First-principles data

crystal & symmetry & system & method & result \\
\hline
PbGeC2 & P-4m2 & +1% uniaxial strain along [110] & PBE & strain energy per atom 0.747 meV atom⁻¹; longitudinal stress in uniaxial tension (+) or compression (−) 1.551 GPa \\
Hf2S2SeTe & P3m1 & +1.2% (0001) biaxial strain & PBE+D3(BJ) & strain perpendicular to the (0001) plane -0.649 % \\
InSc2N3 & P3m1 & - & PET-OMAD-S (machine-learned potential) & enthalpy of formation -1.16 eV/atom \\
InScSiGeO7 & C2 & C2 atomic arrangement with 0% mixed pairs & r²SCAN0 & computed band-gap energy 6.08 eV \\